ordered CdS₀.₅Se₀.₅ in Cm, 50% unlike-species pairs, Cm ordering | r²SCAN | total energy minus that of the Cm configuration in which 44% of pairs are unlike: -1.014 meV atom⁻¹
hafnium niobium nitride (Hf₃Nb₅N₈) in Fmm2, biaxial ε∥ = -1.5%, (001) plane | PBEsol | lattice parameter along the a axis: 5.922 Å | b: 10.82 Å | lattice constant c: 10.52 Å | volumetric mass density: 10.96 g/cm^3 | mean nearest-neighbour (NN) spacing: 2.181 Å | shortest bond length from N to its first coordination sphere: 2.170 Å
intermetallic La₂CoIn₈ in P4/mmm | r²SCAN+rVV10 | DOS within ~0.4 eV of EF: 0.448 states/eV per atom
intermetallic TiAg in Pm3̄m | MACE-MPA-0 (machine-learned potential) | Hill shear modulus: 27.07 GPa | Hill-averaged Young's modulus: 74.59 GPa | elastic stiffness constant C11: 108.8 GPa | elastic stiffness constant C12: 98.21 GPa | elastic stiffness constant C44: 66.95 GPa | isotropic Poisson ratio (VRH): 0.378
K₂CuPCl₆ in Fm3̄m | rev-vdW-DF2 | polycrystalline longitudinal sound velocity: 4.703 km/s | aggregate shear-wave velocity VS: 2.442 km/s | Debye temperature from elastic constants: 283.5 K
InGa₂B₂N₅ in I4̄m2 | PBEsol | volumetric mass density: 6.010 g/cm^3 | mean nearest-neighbour (NN) spacing: 1.782 Å | lattice parameter along the a axis: 2.925 Å | lattice constant c: 22.34 Å | average distance from the N site to its first coordination shell: 1.789 Å
ordered W₀.₅Mo₀.₅PI in P6̄m2 | LDA | enthalpy of formation: 0.06 eV per atom
ordered Sc₀.₇₅Al₀.₂₅N in R3̄m | optB88-vdW (remark: doubtful: it includes the strain energy of another functional's geometry) | enthalpy of formation: -1.96 eV per atom
beta-Y2Si2O7 in C2/m, +1.5% uniaxial strain along [010] | GW (G0W0@PBE) | calculated Eg (direct): 6.798 eV
rhenium silicide (Re₂Si) in I4/mmm | PET-OMAD-S (machine-learned potential) (remark: without LO-TO splitting) | top zone-centre optical mode: 350 cm^-1
ordered In₀.₅Al₀.₅Sb in P3m1 | PBE (remark: doubtful: it includes the strain energy of another functional's geometry) | enthalpy of formation: -0.13 eV per atom
In2Al3NSb4 in R3m | PET-MAD-S 1.6 (machine-learned potential) (remark: without LO-TO splitting) | top zone-centre optical mode: 711 cm^-1
indium gallium aluminum arsenide (InGaAlAs₃) in P3m1 | HSE06 | calculated Eg (direct): 0.786 eV
GeSi₂O₆ in C2, +3% axial strain in the [100] direction | LDA (remark: doubtful: it includes the strain energy of another functional's geometry) | elastic strain energy: 6.970 meV atom⁻¹
ordered Ta₀.₅Nb₀.₅ in Cmmm, lattice fixed to that of TaW | r²SCAN | DOS within ~0.2 eV of EF: 1.244 states/eV per atom | average electron speed at the Fermi level: 5.911 10⁵ m/s
KI in Fm-3m, at 4 GPa | r²SCAN | lattice parameter along the a axis: 6.643 Å | volumetric mass density: 3.761 g/cm^3 | mean nearest-neighbour (NN) spacing: 3.322 Å | shortest bond length from K to its first coordination sphere: 3.322 Å | longest K–X distance (X = first-shell neighbor): 3.322 Å | relative volume change: -17.91 % [experiment: KI (B1, Fm-3m) at ambient pressure: density = 3.13 g/cm³; KI (Fm-3m) at ambient pressure: a = 7.05 Å (298 K)]
Ge2BiGaTe5 in P3m1, P3m1 order with 30% unlike pairs | rev-vdW-DF2 | volume per atom: 29.1 Å3/atom
Mg2Zn3O5 in R-3m | PBE | reciprocal of the direction-averaged inverse hole effective mass: 1.216 m0
InBP₂ in R3m, pressurized to 6 GPa | PBE+D3 | DOS at the Fermi level: 0.170 states/eV per atom | average electron speed at the Fermi level: 4.675 10⁵ m/s
intermetallic Fe₃Co₄PtPd₄ in Pmm2 | PBEsol | DOS within ~0.4 eV of EF: 0.847 states/eV per atom | spin polarisation in the vicinity of the Fermi level: -54.06 % | maximum spin magnetic moment on a single atom: 2.969 μB
Mn3InO6 in R3 | LDA (remark: not the ground state) | magnetic moment: 1.20 Bohr magnetons per atom
SnO, sheet, +2.4% uniaxial strain along a shortest lattice vector | PBE | lowest Γ-point phonon frequency excluding acoustic modes (imaginary reported as negative): 102.1 cm^-1
ordered CdSn₀.₅Ge₀.₅O₃ in R3, pressurized to 12 GPa | PBE | relative volume change: -6.524 %
Ru2PtNiGe4 in Pm, +1.6% biaxial strain in the (001) plane | PBE | elastic strain energy: 5.573 meV atom⁻¹ | avg. in-plane stress (+ = tension): 3.737 GPa